Calculated properties

Within r²SCAN+rVV10 on rescaled r²SCAN geometries, C hopping between interstitial positions in Al3 Ru2 in I4/mmm (remark: not checked against measurements) is found to have a migration energy Em along [001] excluding zero-point energy of 1.98 eV and an Em along [001] (incl. r2SCAN ZPE) of 1.96 eV. Ar hopping between interstitial positions in Si3 Ti5 in P6_3/mcm was studied in PBEsol on rescaled r²SCAN geometries (remark: not checked against measurements), where its migration energy Em along [001] excluding zero-point energy equals 2.08 eV and its Em along [001] (incl. r2SCAN ZPE) equals 2.08 eV. Within PBEsol on rescaled r²SCAN geometries, N migration by the interstitial mechanism in Os in P63/mmc (remark: the same calculation in r2SCAN missed its lab check on diffusivities; reaching this path from the most stable site may cost more) is found to have a migration energy Em along [001] excluding zero-point energy of 1.15 eV and an Em along [001] (incl. r2SCAN ZPE) of 1.11 eV.